Simulation summary

rhombohedral Na2CaGeCl6 (R3) / vdW-DF-C09 / cell volume per atom 24.9 Å3/atom
trigonal AlSnTe3 (P-31m) / rVV10 / E_form -0.19 eV/atom